TaTi4N5 (space group Immm)
functional: vdW-DF2
energy of formation: -1.78 eV/atom

TlGaAlP3 (space group Imm2)
functional: MACE-MPA-0 (machine-learned potential)
energy of formation: -0.27 eV/atom

nickel monoaluminide (NiAl) (space group Amm2), started as Amm2
functional: PET-OMat-S (machine-learned potential)
energy of formation: -0.47 eV/atom
lab value: NiAl (B2, Pm-3m): formation enthalpy -120 kJ/mol, or -0.61 eV/atom

cubic perovskite lead metastannate
functional: PBE
energy of formation: -1.35 eV/atom

high-temperature Ru2Ge3
functional: MACE-MPA-0 (machine-learned potential)
energy of formation: -0.34 eV/atom

Ti2VWMn4 (space group R-3m)
functional: revPBE
remark: doubtful: it includes the strain energy of another functional's geometry
energy of formation: -0.19 eV/atom

Ge2SSe (space group Pmn2_1)
functional: r2SCAN+rVV10
energy of formation: -0.27 eV/atom

δ′-niobium nitride (space group P6_3/mmc), started as P63/mmc
functional: SevenNet-l3i5 (machine-learned potential)
energy of formation: -1.07 eV/atom
lab value: NbN (phase not stated): formation enthalpy -59 kcal/mol (298 K)

Mo2Ta (space group Fmmm)
functional: PET-MAD-S 1.6 (machine-learned potential)
energy of formation: -0.07 eV/atom

NiFe2 (space group Cmcm)
functional: PBEsol
remark: doubtful: it includes the strain energy of another functional's geometry
energy of formation: 0.01 eV/atom

PtVSe4 (space group C2/m)
functional: optB88-vdW
remark: doubtful: it includes the strain energy of another functional's geometry
energy of formation: -0.45 eV/atom

In2GaP3 (space group Cm), Cm order
functional: LDA
energy of formation: -0.26 eV/atom

GeSn2SiO8 (space group Cmm2)
functional: MACE-MPA-0 (machine-learned potential)
energy of formation: -1.98 eV/atom

V3C2F (space group P-4m2)
functional: r²SCAN
remark: doubtful: it includes the strain energy of another functional's geometry
energy of formation: -0.73 eV/atom

AuSbTe2 (space group P3m1)
functional: PBEsol+D3(BJ)
remark: doubtful: it includes the strain energy of another functional's geometry
energy of formation: 0.25 eV/atom

HfVW (space group Imma)
functional: revPBE
remark: doubtful: it includes the strain energy of another functional's geometry
energy of formation: -0.11 eV/atom